{"compound": "barium oxide (BaO)", "space_group": "No. 194", "system": "(10-10) facet, t_film = 3.9 Å", "method": "rigid-ion Morse (force field)", "surface energy [J m-2]": 0.45}
{"compound": "Br4 Na2 Sn1", "space_group": "No. 65", "system": "neutral vacant bromine site (5-fold site), supercell of 28 atoms", "method": "r²SCANh", "theoretical energy gap between occupied and unoccupied states [eV]": 1.745, "net μ_spin per cell [Bohr magnetons]": 1, "largest atomic spin magnetic moment [Bohr magnetons]": 0.388}
{"compound": "Mo2 S1 Se2 Te1", "system": "bromine at the sulfur position in a sheet, Br doping level: 25%", "method": "hybrid DFT (HSE06)", "remark": "doubtful", "CBM depth below vacuum [eV]": 3.68}
{"compound": "N1 Sc1 Zr4", "space_group": "No. 2", "system": "neutral zirconium self-interstitial, 36-atom supercell, elemental reference states", "method": "PET-OMAD-S (machine-learned potential)", "defect formation energy [eV]": 2.87}
{"compound": "Ir1 Rh1 Si1 Zn1", "space_group": "No. 216", "system": "neutral antisite zinc on the silicon sublattice, 64-atom supercell, elemental reference states", "method": "SevenNet-0 (machine-learned potential)", "defect formation energy [eV]": 0.72}
{"compound": "Co1 Fe2 Pd3 (110) surface", "space_group": "No. 123", "system": "t_film = 7.5 Å", "method": "hybrid DFT (HSE06)", "remark": "doubtful: it includes the strain energy of another functional's geometry", "surface energy [J m-2]": 1.43}
{"compound": "Ag2 Mg1 Si1 Te4", "space_group": "No. 121", "method": "DFT (PBEsol)", "remark": "without LO-TO splitting", "highest Γ-point phonon frequency [cm-1]": 348}
{"compound": "PtPd8Zn2", "space_group": "C2/m", "system": "(100) surface, 6.7 Å film", "method": "DFT (PBEsol)", "surface energy [J m-2]": 2.00}
{"compound": "Ag1 Cu1 F8 Ti1", "space_group": "No. 156", "method": "mBEEF", "cell volume per atom [A^3/atom]": 13.2}
{"compound": "N4 Ti1 Zr3", "space_group": "No. 139", "method": "PET-OMat-S (machine-learned potential)", "cell volume per atom [A^3/atom]": 11.6}
{"compound": "KTlCl2", "space_group": "P4/mmm", "system": "Sr substituting for K, 1 in 8", "method": "PBEsol+D3(BJ)", "remark": "doubtful: it includes the strain energy of another functional's geometry", "substitution energy [eV]": -0.19}
{"compound": "Al1 Mg1 Y1", "system": "(10-10)-oriented slab, about 9 Å thick, with scandium in place of the outermost yttrium", "method": "DFT (r2SCAN)", "theoretical band-gap energy [eV]": 0.00}
{"compound": "BaIr2GaSn", "space_group": "P4/nmm", "system": "neutral Ga vacancy, 30-atom cell, from the pure elements", "method": "DFT (r2SCAN)", "defect formation energy [eV]": 2.34}
{"compound": "Ga1 Nb1 Zr1 (100) surface", "space_group": "No. 139", "system": "t_film = 5.7 Å", "method": "DFT (PBEsol)", "electronic density of states near the Fermi level (within about 0.2 eV) [states/eV per atom]": 1.271}
{"compound": "Ir3 Ru1 Si2", "space_group": "No. 26", "system": "platinum at the iridium position (next to 6 Ir, 2 Ru and 5 Si), 1 in every 12 substituted", "method": "HSEsol", "electronic density of states near the Fermi level (within about 0.4 eV) [states/eV per atom]": 0.292}
{"compound": "Ca5 Ge1 Zn4 (110) surface", "space_group": "No. 123", "system": "t_film = 5.1 Å", "method": "r²SCAN+SOC", "electron work function [eV]": 2.70}